Simulation summary

Within r2SCAN ΔSCF on r2SCAN+rVV10 geometries, a Cl atom (bonded to Ti, and to 3 Ru of the surface) of intact adsorbed TiCl4 on Ru(0001) with one hcp-bound O atom per four top-layer Ru atoms (2×2 periodicity) (surface concentration Γ = 0.99 nm⁻²) (remark: not checked against measurements; partly dissociated, with a bond stretched by over 18%; at best metastable, as a reacted form is lower; a bond of the surface opens) is found to have a Cl 2p3/2 binding energy plus the adsorbate-free surface's work function minus the 2p3/2 binding energy of Cl bonded to Ti in gaseous TiCl₄ of -1.95 eV, a Cl 2p3/2 XPS shift due to initial-state effects, relative to Ti-bound Cl in TiCl₄ vapor, after adding the work function of the surface without adsorbate of 0.83 eV and a final-state component ΔE_final of the Cl 2p3/2 shift from Cl bonded to Ti in TiCl₄ gas, after addition of the work function of the surface without adsorbate of -2.78 eV.
A Cl atom (in AlCl2; bonded to Al; Cl-Al 2.08 Å) of reacted AlCl3 (split into AlCl2 (on O) and Cl (on Mo)) on Mo(110), with half a layer of O in threefold hollows (2×1) (coverage 0.89 per nm²) was studied in PBEsol ΔSCF on r2SCAN+rVV10 geometries (remark: not checked against measurements; other products may be lower), where its Cl 2p3/2 binding energy plus the adsorbate-free surface's work function minus the 2p3/2 binding energy of Cl bonded to Al in gaseous AlCl₃ equals -2.13 eV.
Within r2SCAN ΔSCF on r2SCAN+rVV10 geometries, a Cl atom (in Cl3HOTa; bonded to Ta; Cl-Ta 2.38 Å; one of 2 alike) of the adsorbed product of the step O-TaCl4* + H2O → O-TaCl3(OH)* + HCl (earlier: TaCl5 binds at O-H and loses Cl as HCl) on α-cristobalite SiO2(101) with 4.9 single silanols per nm² (coverage 0.61 per nm²) (remark: not checked against measurements; the product may have lower forms) is found to have a Cl 2p3/2 binding energy minus the mean 2p3/2 binding energy of the inequivalent Cl atoms bonded to Ta in gaseous TaCl₅ of -1.21 eV, an initial-state part of the Cl 2p3/2 shift (relative to Cl bonded to Ta in gaseous TaCl5, the mean over its unlike such atoms) of -0.78 eV and a final-state (screening) part of the Cl 2p3/2 shift (relative to Cl bonded to Ta in gaseous TaCl5, the mean over its unlike such atoms) of -0.43 eV.
Within PBEsol ΔSCF on r2SCAN+rVV10 geometries, a Cl atom (bonded to Ga; accepting 2 H bonds from O) of intact adsorbed GaCl on (0001)-oriented α-Al₂O₃ with its surface hydroxylated to 15.3 bridging OH per nm² (surface concentration Γ = 0.73 nm⁻²) (remark: not checked against measurements; partly dissociated, with a bond stretched by over 18%) is found to have a chemical shift ΔEb of the chlorine 2p3/2 binding energy relative to chlorine bonded to gallium in GaCl vapour of -3.25 eV.
Within HSE06 ΔSCF on r2SCAN+rVV10 geometries, a Cl atom (in AlClHO; bonded to Al) of the adsorbed product of the step O-AlMeCl* + H2O → O-AlCl(OH)* + CH4 (earlier: AlMe2Cl monomer binds at O-H and loses Me as CH4) on amorphous InGaZnO₄ with 6.9 OH groups/nm² (surface concentration Γ = 0.86 nm⁻²) (remark: not checked against measurements; one small patch, and a learned potential made the glass; the surface is metastable, as it has a lower form; the product may have lower forms) is found to have a core-level Cl 2p3/2 binding-energy shift (relative to Cl bonded to Al in gaseous AlMe2Cl) of -1.13 eV.
A Cl atom (bonded to Ti of the surface) of the adsorbed product of the step MoCl5 → MoCl4* + Cl* on bare TiN(100) (coverage 0.86 per nm²) was studied in RPBE ΔSCF on r2SCAN+rVV10 geometries (remark: not checked against measurements; the product may have lower forms), where its Cl 2p3/2 binding energy plus the adsorbate-free surface's work function minus the 2p3/2 binding energy of Cl bonded to H in gaseous HCl equals -6.92 eV.
A Cl atom (in Cl2Hf; bonded to Hf) of the adsorbed product of the step HfCl3* → HfCl2* + Cl* (earlier: HfCl4 dissociates at its bond to Cl) on bare monoclinic HfO2(-111) (coverage 0.76 per nm²) was studied in r2SCAN ΔSCF on r2SCAN+rVV10 geometries (remark: not checked against measurements; the product may have lower forms), where its chemical shift ΔEb of the chlorine 2p3/2 binding energy relative to chlorine bonded to hafnium in HfCl₄ vapour equals -2.31 eV, its Cl 2p3/2 initial-state shift vs. Hf-bound Cl in HfCl₄(g) equals -1.35 eV and its final-state relaxation contribution to the Cl 2p3/2 chemical shift from chlorine bonded to hafnium in the free HfCl₄ molecule equals -0.96 eV.
A Cl atom (bonded to Hf, and to Mg of the surface; one of 4 alike) of intact adsorbed HfCl4 on bare MgO(100) surface (surface concentration Γ = 0.71 nm⁻²) was studied in PBEsol ΔSCF on r2SCAN+rVV10 geometries (remark: not checked against measurements; a bond of the surface opens), where its chemical shift ΔEb of the chlorine 2p3/2 binding energy relative to chlorine bonded to hafnium in HfCl₄ vapour equals -2.60 eV.